Within r2SCAN, orthorhombic Mg5 Pd1 Rh2 (Pbam) is found to have an absorptive part of the interband relative permittivity at 0.5 eV of 76, an absorptive part of the interband relative permittivity at 0.75 eV of 38, an absorptive part of the interband relative permittivity at 1 eV of 31, an absorptive part of the interband relative permittivity at 1.25 eV of 21, an absorptive part of the interband relative permittivity at 1.5 eV of 15 and an absorptive part of the interband relative permittivity at 2 eV of 16.
Within r2SCAN, tetragonal Ir1 Pt4 V5 (P4/mmm) is found to have a V–Ir nearest-neighbor distance of 2.65 Å, a shortest Pt–Pt bond length of 2.71 Å and a shortest V–V bond length of 2.71 Å.
wurtzite zinc sulphide was studied in r2SCAN, where its electric field gradient V_zz at Zn equals 0.035 ×10²¹ V/m², its η_Q(Zn) equals 0.00, its absolute value of eQV_zz/h at the zinc nucleus equals 0.103 MHz, its position of the highest-frequency peak in the zinc NQR spectrum equals 0.031 MHz, its electric field gradient V_zz at S equals 0.30 ×10²¹ V/m² and its η_Q(S) equals 0.00.
triclinic Fe2 O14 P4 Pb1 (P-1) was studied in r2SCAN+U, where its electron band mass equals 13.00 mₑ.
orthorhombic Ba2 Nb2 O10 Te1 (Pbca) was studied in r2SCAN, where its electric field gradient V_zz at Ba equals -3.87 ×10²¹ V/m², its η_Q(Ba) equals 0.61, its absolute value of eQV_zz/h at the barium nucleus equals 22.1 MHz, its position of the highest-frequency peak in the barium NQR spectrum equals 11.7 MHz, its electric field gradient V_zz at Nb equals -5.85 ×10²¹ V/m² and its η_Q(Nb) equals 0.84.
orthorhombic cadmium hydroxyfluoride (P212121) was studied in r2SCAN, where its calculated electronic band gap equals 2.6 eV.
Fr2AgAlI6 (Fm-3m) was studied in r2SCAN+rVV10, where its calculated electronic band gap equals 0.4 eV.
tetragonal F8 Fe2 Mn1 (I-42m) was studied in r2SCAN+U, where its hydrostatic pressure coefficient of the energy gap equals -62.7 meV/GPa, its calculated ∂E_g/∂(ln V) equals 6.48 eV, its calculated hydrostatic deformation potential of the lowest direct gap (dE/d ln V) equals 6.45 eV, its logarithmic derivative of the magnetic moment with respect to volume equals 0.09 and its bulk modulus equals 103 GPa.
Within r2SCAN, cubic Ca6 Pt1 Sr2 (Fm-3m) (remark: metallic, and in good metals electrons carry most of the heat) is found to have a Pugh's ratio B/G of 1.85, a longitudinal speed of sound of 3.36 km s⁻¹, a transverse acoustic velocity of 1.88 km s⁻¹, an average sound velocity of 2.10 km s⁻¹, a Θ_D of 180 K and a minimum lattice thermal conductivity of 0.33 W m⁻¹ K⁻¹.
tetragonal erbium phosphate was studied in r2SCAN shifted to the HSE06 gap (remark: 4f levels left out), where its lowest photon energy with direct absorption coefficient α_dir ≥ 1 μm⁻¹ equals 8.34 eV, its calculated absorption onset energy minus bandgap equals 0.25 eV, its lowest photon energy with direct absorption coefficient α_dir ≥ 10 μm⁻¹ equals 8.50 eV, its absorption coefficient at 589 nm from direct transitions equals 0.00 per μm and its theoretical maximum power conversion efficiency of a 0.5 μm thick solar cell from direct absorption equals 0.0 %.
monoclinic C5H11GdO8 (P21/m) was studied in r2SCAN+rVV10, where its electric field gradient V_zz at Gd equals 10.4 ×10²¹ V/m², its η_Q(Gd) equals 0.32, its absolute value of eQV_zz/h at the gadolinium nucleus equals 320 MHz and its position of the highest-frequency peak in the gadolinium NQR spectrum equals 163 MHz.
Within r2SCAN+U shifted to the HSE06 gap, trigonal As1 Co1 O6 Sr1 (P312) is found to have a refractive index in the long-wavelength limit of 2.39, a high-frequency relative permittivity of 5.72, a real part of the complex refractive index at 589 nm of 2.88, an optical birefringence (λ → ∞) of 0.325, a Δn(589 nm) of 0.662 and a lowest photon energy with direct absorption coefficient α_dir ≥ 1 μm⁻¹ of 2.24 eV.